First-principles data

ZnSnAsP in I2_12_12_1
functional: DFT (r2SCAN)
shear modulus: 39 GPa
Young's modulus: 99 GPa